Computed values

Ta2MoMn (Fm-3m) by GGA-PBEsol -> atomic volume 15.2 Å³ per atom
InGa5BSb7 (R3m) by GGA-PBEsol -> atomic volume 27.8 Å³ per atom
ZrNb2SiC4 (R3m) by optPBE-vdW -> atomic volume 11.2 Å³ per atom
LaAgO3 (Pm-3m) by GGA-PBEsol -> atomic volume 13.1 Å³ per atom
Pb3Zn2Sn3S8 (Cm) by GGA-PBEsol -> atomic volume 22.7 Å³ per atom
CoCu3Al3 (R3m) by PET-OMat-S (machine-learned potential) -> atomic volume 13.0 Å³ per atom
CdZrN2 (I41/amd), +0.5% uniaxial strain along [001] by GGA-PBEsol -> atomic volume 12.7 Å³ per atom
KLuTe2 (P63/mmc) by LDA -> atomic volume 32.0 Å³ per atom
Sc3CuO (Cmcm), -1% uniaxial strain along [100] by PET-OMat-S (machine-learned potential) -> atomic volume 16.2 Å³ per atom
Nb8AlCr3Mo4 (Pm-3m) by MACE-MPA-0 (machine-learned potential) -> atomic volume 16.1 Å³ per atom
C3HClTe3 (P21/c), at 2 GPa by HSE06+D3(BJ) -> atomic volume 19.6 Å³ per atom
Al4BN4As (R3m), at 1 GPa by PET-MAD-S 1.6 (machine-learned potential) -> atomic volume 11.6 Å³ per atom